formula, space group, method, volume [Å3/atom]
Ba4PTe2Br, I4/mmm, PET-OMAD-S+D3(BJ) (machine-learned potential), 37.6